* Rh-Co compound RhCo₂ (Immm), (001) face, film 11.5 angstroms in thickness: DFT-PBEsol (remark: doubtful) DOS within ~0.2 eV of EF 1.413 states/eV per atom